First-principles data

compound & symmetry & system & method & result \\
\hline
rhombohedral GeSb$_2$SeTe$_3$ & R3m, rhombohedral & isolated sheet, 1 ML & rev-vdW-DF2 & average nearest-neighbor distance ⟨d$_{NN}$⟩ 2.925 angstrom; vertical height h between the lowest and highest atoms 10.87 angstrom; cell parameter a 4.183 angstrom \\
Cd$_3$Ca & - & thin film exposing the (111) face, ~13 Å thick, outermost Ca replaced by Y & DFT-PBEsol & average nearest-neighbor distance ⟨d$_{NN}$⟩ 3.125 angstrom; vertical height h between the lowest and highest atoms 10.41 angstrom; nearest-neighbor distance between a substituted site and the rest of the film 3.185 angstrom \\
rhombohedral SnPbS$_2$(10$\bar{1}$0) surface & R$\bar{3}$m, rhombohedral & 5.9 Å thick & DFT-PBEsol & average nearest-neighbor distance ⟨d$_{NN}$⟩ 2.632 angstrom; geometric slab thickness excluding atomic radii 5.266 angstrom; closest atom–atom distance 2.430 angstrom \\
Zn2AsBr & R3m, No. 160 & 2D sheet, 2 layers & PBE+D3(BJ) & average nearest-neighbor distance ⟨d$_{NN}$⟩ 2.444 angstrom; vertical height h between the lowest and highest atoms 10.42 angstrom; mean spacing of neighbouring layers 6.803 angstrom \\
Sr & Im-3m & (311) surface, 6.5 Å film & DFT-PBEsol & average nearest-neighbor distance ⟨d$_{NN}$⟩ 3.977 angstrom; geometric slab thickness excluding atomic radii 5.407 angstrom; closest atom–atom distance 3.920 angstrom \\
orthorhombic zinc silicon nitride(1 0 0) surface & - & 7.9 Å thick & DFT-PBEsol & average nearest-neighbor distance ⟨d$_{NN}$⟩ 1.746 angstrom; geometric slab thickness excluding atomic radii 6.357 angstrom; closest atom–atom distance 1.646 angstrom \\
SnGe3AsS2Cl & Pm & sheet, 1 layer & rev-vdW-DF2 & average nearest-neighbor distance ⟨d$_{NN}$⟩ 2.481 angstrom; vertical height h between the lowest and highest atoms 8.054 angstrom; cell parameter a 3.907 angstrom; length of lattice vector b 4.576 angstrom \\
hexagonal thallium(0001) surface & P6$_3$/mmc, hexagonal & 5.6 Å thick & DFT-PBE & average nearest-neighbor distance ⟨d$_{NN}$⟩ 3.573 angstrom; geometric slab thickness excluding atomic radii 2.899 angstrom; closest atom–atom distance 3.573 angstrom \\
monoclinic ordered Mg$_{0.6}$Zn$_{0.4}$O(1 0 0) surface & C2/m, monoclinic & 12.9 Å thick & DFT-r2SCAN & average nearest-neighbor distance ⟨d$_{NN}$⟩ 2.001 angstrom; geometric slab thickness excluding atomic radii 11.81 angstrom; closest atom–atom distance 1.876 angstrom \\
LaSbTe & P4/nmm & (101) surface, 7.9 Å film & DFT-PBEsol & average nearest-neighbor distance ⟨d$_{NN}$⟩ 3.059 angstrom; geometric slab thickness excluding atomic radii 7.140 angstrom; closest atom–atom distance 2.901 angstrom \\
rhombohedral RuZrN$_2$(11$\bar{2}$0) surface & R$\bar{3}$m, rhombohedral & 8.2 Å thick & DFT-PBEsol & average nearest-neighbor distance ⟨d$_{NN}$⟩ 2.115 angstrom; geometric slab thickness excluding atomic radii 6.506 angstrom; closest atom–atom distance 2.071 angstrom \\
B2 RuZr & Pm-3m & (110) surface, 11.4 Å film & DFT-PBEsol & average nearest-neighbor distance ⟨d$_{NN}$⟩ 2.734 angstrom; geometric slab thickness excluding atomic radii 9.207 angstrom; closest atom–atom distance 2.636 angstrom \\
hexagonal close-packed rhodium(0001) surface & - & 10.8 Å thick & DFT-PBEsol & average nearest-neighbor distance ⟨d$_{NN}$⟩ 2.648 angstrom; geometric slab thickness excluding atomic radii 8.600 angstrom; closest atom–atom distance 2.643 angstrom \\
monoclinic InCu$_2$ScO$_4$(0 1 0) surface & C2/m, monoclinic & 4.8 Å thick & DFT (LDA) & average nearest-neighbor distance ⟨d$_{NN}$⟩ 1.853 angstrom; geometric slab thickness excluding atomic radii 3.090 angstrom; closest atom–atom distance 1.769 angstrom \\
rock-salt hafnium nitride(0 0 1) surface & Fm$\bar{3}$m, cubic & 18.0 Å thick & DFT-PBEsol & average nearest-neighbor distance ⟨d$_{NN}$⟩ 2.212 angstrom; geometric slab thickness excluding atomic radii 15.87 angstrom; closest atom–atom distance 2.125 angstrom \\
rhombohedral NbSTe & R3m, rhombohedral & isolated sheet, 1 ML & PBE+D3(BJ) & average nearest-neighbor distance ⟨d$_{NN}$⟩ 2.574 angstrom; vertical height h between the lowest and highest atoms 3.377 angstrom; cell parameter a 3.478 angstrom \\
trigonal ordered Cd$_{0.5}$Zn$_{0.5}$O(11$\bar{2}$0) surface & P3m1, trigonal & 10.1 Å thick & DFT-PBEsol & average nearest-neighbor distance ⟨d$_{NN}$⟩ 1.980 angstrom; geometric slab thickness excluding atomic radii 8.877 angstrom; closest atom–atom distance 1.860 angstrom \\
SnGeSb2 & I-42d & (110) surface, 11.5 Å film & DFT-PBEsol & average nearest-neighbor distance ⟨d$_{NN}$⟩ 2.823 angstrom; geometric slab thickness excluding atomic radii 9.158 angstrom; closest atom–atom distance 2.747 angstrom \\
bcc iron(0 0 1) surface & Im$\bar{3}$m, cubic & 4.2 Å thick & DFT-PBE & average nearest-neighbor distance ⟨d$_{NN}$⟩ 2.442 angstrom; geometric slab thickness excluding atomic radii 2.795 angstrom; closest atom–atom distance 2.442 angstrom \\
orthorhombic MoTa(1 0 0) surface & Cmmm, orthorhombic & 6.4 Å thick & DFT-PBEsol & average nearest-neighbor distance ⟨d$_{NN}$⟩ 2.632 angstrom; geometric slab thickness excluding atomic radii 4.682 angstrom; closest atom–atom distance 2.614 angstrom \\
In2Ga3As5 & C2 & (100) surface, 9.2 Å film & DFT-PBEsol & average nearest-neighbor distance ⟨d$_{NN}$⟩ 2.544 angstrom; geometric slab thickness excluding atomic radii 7.771 angstrom; closest atom–atom distance 2.443 angstrom \\
InAl2Sb3 & I-4m2 & (100) surface, 8.9 Å film & DFT-r2SCAN & average nearest-neighbor distance ⟨d$_{NN}$⟩ 2.695 angstrom; geometric slab thickness excluding atomic radii 7.337 angstrom; closest atom–atom distance 2.644 angstrom \\
orthorhombic MoTi$_3$N$_2$(0 1 0) surface & Imm2, orthorhombic & 8.3 Å thick & DFT-r2SCAN & average nearest-neighbor distance ⟨d$_{NN}$⟩ 2.021 angstrom; geometric slab thickness excluding atomic radii 6.502 angstrom; closest atom–atom distance 1.958 angstrom \\
ordered Mg$_{0.5}$Zn$_{0.5}$O & - & thin film exposing the (001) face, ~11 Å thick, outermost Zn replaced by Cu & DFT-PBEsol & average nearest-neighbor distance ⟨d$_{NN}$⟩ 2.101 angstrom; vertical height h between the lowest and highest atoms 8.608 angstrom; nearest-neighbor distance between a substituted site and the rest of the film 2.118 angstrom \\
tetragonal thallium indium diselenide(1 0 1) surface & I4/mcm, tetragonal & 5.1 Å thick & DFT (LDA) & average nearest-neighbor distance ⟨d$_{NN}$⟩ 2.693 angstrom; geometric slab thickness excluding atomic radii 2.893 angstrom; closest atom–atom distance 2.570 angstrom \\
PtCdPb & - & (110) film, about 9 Å thick, with Li for the outermost Cd & DFT-PBEsol & average nearest-neighbor distance ⟨d$_{NN}$⟩ 2.715 angstrom; vertical height h between the lowest and highest atoms 6.909 angstrom; nearest-neighbor distance between a substituted site and the rest of the film 2.721 angstrom \\
tetragonal NbTi$_3$(1 0 0) surface & I4/mmm, tetragonal & 8.0 Å thick & DFT-PBE & average nearest-neighbor distance ⟨d$_{NN}$⟩ 2.729 angstrom; geometric slab thickness excluding atomic radii 5.779 angstrom; closest atom–atom distance 2.686 angstrom \\
orthorhombic NbTi$_2$CN$_2$(0 0 1) surface & Immm, orthorhombic & 13.7 Å thick & DFT-PBEsol & average nearest-neighbor distance ⟨d$_{NN}$⟩ 2.094 angstrom; geometric slab thickness excluding atomic radii 12.12 angstrom; closest atom–atom distance 2.015 angstrom \\
monoclinic ordered MoS$_{1.5}$Se$_{0.5}$ & C2/m, monoclinic & isolated sheet, 2L & PBE+D3(BJ) & average nearest-neighbor distance ⟨d$_{NN}$⟩ 2.421 angstrom; vertical height h between the lowest and highest atoms 9.456 angstrom; mean spacing of neighbouring layers 6.264 angstrom \\
cubic palladium diselenide(0 1 0) surface & Pa$\bar{3}$, cubic & 9.4 Å thick & DFT-PBE & average nearest-neighbor distance ⟨d$_{NN}$⟩ 2.474 angstrom; geometric slab thickness excluding atomic radii 7.875 angstrom; closest atom–atom distance 2.401 angstrom \\
rhombohedral cadmium metagermanate(11$\bar{2}$0) surface & R$\bar{3}$c, rhombohedral & 5.3 Å thick & DFT-r2SCAN & average nearest-neighbor distance ⟨d$_{NN}$⟩ 1.916 angstrom; geometric slab thickness excluding atomic radii 4.496 angstrom; closest atom–atom distance 1.793 angstrom \\
δ′-niobium nitride(10$\bar{1}$0) surface & - & 10.3 Å thick & DFT-PBE & average nearest-neighbor distance ⟨d$_{NN}$⟩ 2.170 angstrom; geometric slab thickness excluding atomic radii 9.077 angstrom; closest atom–atom distance 2.133 angstrom \\